{"formula": "ZnNaHBr2", "sg": "#47", "case": "P = 5 GPa", "xc": "DFT (PBE)", "atomic volume [Å³ per atom]": 18.3}
{"formula": "ordered Sn0.1Si0.4Ge0.5", "sg": "#8", "xc": "HSE06@PBE", "theoretical electronic band gap [eV]": 0.82}
{"formula": "InCsCl2", "sg": "#63", "xc": "HSE06@PBE", "theoretical electronic band gap [eV]": 2.67}
{"formula": "PtSnS4", "case": "2D sheet", "xc": "BLYP", "electron affinity [eV]": 4.78}
{"formula": "W2ZnMgO8", "sg": "#3", "xc": "DFT (PBE)", "formation energy per atom [eV per atom]": -2.17}
{"formula": "MoW3Ge3Si5", "sg": "#99", "case": "biaxially strained by +2.4% in the (001) plane", "xc": "DFT (PBEsol)", "strain along the (001) plane normal [%]": -0.925}
{"formula": "Mo3TaCN", "sg": "#8", "case": "biaxially strained by +1.5% in the (001) plane", "xc": "PET-OMat-S (machine-learned potential)", "atomic volume [Å³ per atom]": 12.8}
{"formula": "Ca2SbH", "sg": "#187", "case": "P = 6 GPa", "xc": "optB88-vdW", "electron effective mass [m_0]": 1.11}